Calculated properties

We ran HSE06 on beta-WB (+2.4% uniaxial strain along [010]) (remark: without LO-TO splitting) and found that its top optical phonon is 692 cm⁻¹.
When MgZrPdAg (space group F-43m) is calculated with PBEsol (remark: without LO-TO splitting), the top optical phonon is 251 cm⁻¹.